When a Ni_i center in 4H-SiC (4H polytype, charge +1, spin 1/2, about Cs symmetry, nucleus: C with 4 Si at 1.85 to 2.06 Å and 1 Ni at 1.90 Å, 1.9 Å from the atom with the most spin) is calculated with r2SCAN on HSE06 geometries, the spin-up minus spin-down electron count in the atom's Voronoi cell is 0.162 electrons.
When the Al_Si–O_i pair in Si-I (charge 0, spin 1/2, about Cs symmetry, nucleus: Si with 3 Si at 2.31 to 2.34 Å and 1 Al at 2.55 Å, with the most spin) is calculated with PBEsol on HSE06 geometries (remark: this charge is never the stable one; probably depends on the cell's size; sensitive to the k-mesh), the spin-up minus spin-down electron count in the atom's Voronoi cell is 0.132 electrons.
We ran DFT-HSE06 on C on O's site next to Si on Hf's site in monoclinic HfO2 (P21/c) (charge +1, spin 1/2, on the O site with 4 Hf at a mean 2.20 Å, about C1 symmetry, nucleus: Hf with 7 O at 2.02 to 2.30 Å, 3.19 Å from the atom with the most spin) (remark: this charge is never the stable one) and found that its spin-up minus spin-down electron count in the atom's Voronoi cell is 0.006 electrons, its local p-channel spin population (PAW-sphere projection) is 0.001 electrons and its integrated d spin density inside the atomic PAW sphere is 0.005 electrons.
We ran DFT-HSE06 on a vacancy of Si next to interstitial H in α-quartz SiO2 (P3221) (charge 0, spin 1/2, about C1 symmetry, nucleus: Si with 4 O at 1.60 to 1.61 Å, 4.09 Å from the atom with the most spin) and found that its spin-up minus spin-down electron count in the atom's Voronoi cell is 0.000 electrons.